DFT results

Formula  Space group  Case  Theory  Remark  Surface energy per unit area [J/m²]  lab value
cubic Pt  #225  (501) facet, unreconstructed (100) vicinal  RPBE on rescaled PBEsol geometries  not checked against measurements  1.63  Pt (Fm-3m): mean surface energy 2.28 J/m² (solid at melting point)